Calculated properties

Within TASK on r²SCAN geometries, In_Zn-doped cubic ZnS (F-43m) at 3.12% Zn-site occupancy (8.0×10^20 cm^-3) (periodic array of neutral dopants, at the undoped r2SCAN lattice, no spin-orbit coupling) (remark: not checked against measurements) is found to have a calculated mean energy of the minority-spin In s level in the gap (above the valence band edge) of 3.77 eV, a calculated bottom of the minority-spin In s level in the gap (above the valence band edge) of 3.56 eV, a calculated top of the minority-spin In s level in the gap (above the valence band edge) of 3.82 eV, a filling of the minority-spin In s level in the gap of 0.0 % and a share on In of the minority-spin In s level in the gap of 48 %.